At the HSE06-D3(BJ)//r2SCAN+rVV10 level, the reaction O-H* + SiH3(NiPr2) → O-SiH3* + HNiPr2 (first ligand exchange) on hydroxylated monoclinic ZrO2(-111), with 2.3 terminal OH, 2.3 bridging OH and 2.3 H2O per nm² (1.33 nm² cell) (remark: not checked against measurements) shows an energy change from the separated reactants to the separated products, at the energetically preferred site found of -1.06 eV.